Calculated properties

Task: estimate the DFT-r2SCAN result for Al6Co5Fe5Si4 in I-4, no. 82.
Answer: elastic shear modulus 161 GPa and Young's modulus E 391 GPa

Task: estimate the r²SCAN+rVV10 result for BeHfGe in P6_3/mmc, no. 194.
Answer: elastic shear modulus 115 GPa and Young's modulus E 274 GPa

Q: What does DFT-r2SCAN give for TaLa3O7 in Pnma, no. 62?
A: The elastic shear modulus is 63 GPa and the Young's modulus E is 159 GPa.

Q: What does r²SCAN+rVV10 give for BaSnN2 in R-3m?
A: The elastic shear modulus is 58 GPa and the Young's modulus E is 151 GPa.

Q: What does DFT-r2SCAN give for SiC3 in C2/m?
A: The elastic shear modulus is 26 GPa and the Young's modulus E is 70 GPa.

Task: estimate the r²SCAN+rVV10 result for Ti6Ru5OsP6 in Amm2.
Answer: elastic shear modulus 114 GPa and Young's modulus E 296 GPa

Q: What does DFT-PBEsol give for K2C8(BH4) in R3m?
A: The elastic shear modulus is 48 GPa and the Young's modulus E is 117 GPa.

Task: estimate the r²SCAN+rVV10 result for SrK2Te in I4/mmm, no. 139.
Answer: elastic shear modulus 5 GPa and Young's modulus E 12 GPa

Task: estimate the DFT-r2SCAN result for UAgS3 in R3c, no. 161.
Answer: elastic shear modulus 18 GPa and Young's modulus E 49 GPa

Q: What does r²SCAN+rVV10 give for In8TeS7 in R3m, no. 160?
A: The elastic shear modulus is 15 GPa and the Young's modulus E is 38 GPa.

Q: What does DFT-r2SCAN give for In5S7 in C2/m, no. 12?
A: The elastic shear modulus is 23 GPa and the Young's modulus E is 58 GPa.

Task: estimate the DFT-PBEsol result for YTh2H6 in P-3m1.
Answer: elastic shear modulus 27 GPa and Young's modulus E 73 GPa